Computed values

At the r2SCAN on HSE06 geometries level, a defect pair of Ga at the Zn position and Cu at the Zn position in B4 ZnO (charge +1, spin 1/2, about C1 symmetry, nucleus: Zn with 4 O at 1.96 to 1.99 Å, 3.17 Å from the atom with the most spin) shows a ⁶⁷Zn quadrupolar coupling constant CQ of -3.63 MHz and a N↑ − N↓ in the atom's Voronoi cell of 0.002 electrons.
According to r2SCAN on HSE06 geometries, W at the In position in monoclinic InGaZnO₄ (P2/m) (Ga and Zn ordered in rows, charge +2, spin 1/2, on the In site with 6 O at a mean 2.19 Å, about Ci symmetry, nucleus: Zn with 4 O at 1.96 to 2.06 Å, 3.58 Å from the atom with the most spin, mean of 2 alike) (remark: sensitive to the k-mesh) has a ⁶⁷Zn quadrupolar coupling constant CQ of 9.60 MHz and a N↑ − N↓ in the atom's Voronoi cell of 0.002 electrons.